Simulation summary

When interstitial O at the Σ5 (210)[001] symmetric tilt grain boundary in fcc Cu (oxygen at an areal density of one atom per 0.14 nm² of interface, tensile loading normal to the interface at 0 K, transverse lattice held constant, 30-site bicrystal with a minimum width of 3.6 Å and interfaces 12 Å apart, strain based on the impurity-free bicrystal's length) is calculated with DFT-r2SCAN (remark: a rearranged structure's, as it gave way in part first, so it may depend much on the loading steps), the distance between the Cu-O neighbours that the load stretches most (at the highest stress) is 3.58 Å, the radius of the largest void, to the nearest nucleus (at the highest stress) is 2.3 Å and the largest lateral slip between neighbouring atoms (at the highest stress) is 2.0 Å.